DFT results

gas-phase dissociative ionization e⁻ + PMe2(NHMe) → PMe2⁺ + NHMe + 2 e⁻; CCSD(T)//ωB97X-D3(BJ) (remark: not checked against measurements); reaction threshold energy from thermochemistry at 0 K: 11.16 eV
gas-phase ion-pair formation e⁻ + SiCl3(acac) → SiCl2(acac)⁺ + Cl⁻ + e⁻, acac: acetylacetonato; r2SCAN-D4//ωB97X-D3(BJ) (remark: not checked against measurements); reaction threshold energy from thermochemistry at 0 K: 5.36 eV
the gas-phase dissociative electron attachment e⁻ + WCl5(SH) → WCl4(SH)⁻ + Cl; B2GP-PLYP-D3(BJ)//ωB97X-D3(BJ) (remark: not checked against measurements); reaction threshold energy from thermochemistry at 0 K: -1.06 eV
the gas-phase dissociative electron attachment e⁻ + MoO2Cl(NMe2) → MoO2(NMe2)⁻ + Cl; PBE0-D3(BJ)//ωB97X-D3(BJ) (remark: not checked against measurements); reaction threshold energy from thermochemistry at 0 K: 2.94 eV
gas-phase dissociative ionization e⁻ + TiCl3(OEt) → TiCl3⁺ + OEt + 2 e⁻; PBE0-D3(BJ)//ωB97X-D3(BJ) (remark: not checked against measurements; a structure keeps a stray imaginary mode); reaction threshold energy from thermochemistry at 0 K: 12.87 eV
the gas-phase dissociative electron attachment e⁻ + Nb(SiH3)F4 → NbF4 + SiH3⁻; B2GP-PLYP-D3(BJ)//ωB97X-D3(BJ) (remark: not checked against measurements); reaction threshold energy from thermochemistry at 0 K: 0.59 eV
gas-phase dissociative ionization e⁻ + Rh(iPr-amd)(CO)2 → Rh(iPr-amd)(CO)⁺ + CO + 2 e⁻, iPr-amd: N,N'-diisopropylacetamidinato; PBE0-D3(BJ)//ωB97X-D3(BJ) (remark: not checked against measurements); reaction threshold energy from thermochemistry at 0 K: 8.94 eV
the gas-phase dissociative ionization e⁻ + MnO2Cl → MnO2⁺ + Cl + 2 e⁻; CCSD(T)//ωB97X-D3(BJ) (remark: not checked against measurements; some of this molecule's thresholds have a large triples correction; a ground state's spin is unsure; spin-contaminated); reaction threshold energy from thermochemistry at 0 K: 13.45 eV